{"compound": "CO-precovered Mo(321) (9.0 CO per nm²) with adsorbed CH₂OH", "system": "1.11 nm² cell", "method": "rev-vdW-DF2", "remark": "the layer rearranges into a higher form than its reference, and a lower one may exist; the layer has a lower arrangement that the search missed; the search may have missed a lower arrangement of the layer", "shortest adsorbate-to-substrate C–Mo bond distance [Å]": 2.34, "shortest adsorbate-to-substrate O–Mo bond distance [Å]": 2.18, "longest C-H bond length in the adsorbate [Å]": 1.12, "adsorbate C–O bond length [Å]": 1.46, "adsorbate O–H bond length [Å]": 0.99}